DFT results

Within DFT (r2SCAN), Pd3Se6S2 in R-3 is found to have a total magnetic moment per atom of 0.0 μ_B/atom.
RhIrSb in Pnma was studied in DFT (r2SCAN), where its enthalpy of formation equals -0.1 eV per atom.
Bi5HgO5(NO3)4F3 in P1 was studied in optB86b-vdW, where its total magnetic moment per atom equals 0.0 μ_B/atom.
Within r²SCAN+rVV10, BeInAl2AsSe4 in P1 is found to have a calculated energy gap of 2.5 eV.
GaTaF6 in P4_2/mcm was studied in r²SCAN+rVV10, where its enthalpy of formation equals -3.1 eV per atom.
Within hybrid DFT (HSE06), Tb4O4(O2)Cl2 in R-3m is found to have an enthalpy of formation of -3.1 eV per atom.
Cs8K4La4H3F21 in P-1 was studied in DFT (r2SCAN), where its density ρ equals 3.95 g/cm3, its energy relative to competing phases equals 34 meV per atom and its E_coh equals 4.39 eV per atom.
Within DFT (r2SCAN), MnTiN2 in P-3m1 is found to have a cell volume per atom of 10 Å³/atom.
the Ce7Y2Pt2Pa2O24(123) surface in Immm (on: cation) was studied in r²SCAN+U (remark: with the H2O split), where its energy change upon H2O adsorption on a metal or metalloid ion equals -1.87 eV and its adsorption energy difference (H2O minus NH3) at a metal or metalloid cation site equals 0.51 eV.
MnSbS2Br in C2/m was studied in r²SCAN+rVV10, where its enthalpy of formation equals -0.8 eV per atom.
Within DFT (r2SCAN), BaYGaTaN3 in Cmcm is found to have a density ρ of 7.03 g/cm3, an energy relative to competing phases of 41 meV per atom, an E_coh of 5.81 eV per atom and a DOS at E_F of 0.09 per eV per atom.
TeSeO4 in Pmc2_1 was studied in DFT (r2SCAN), where its enthalpy of formation equals -0.9 eV per atom.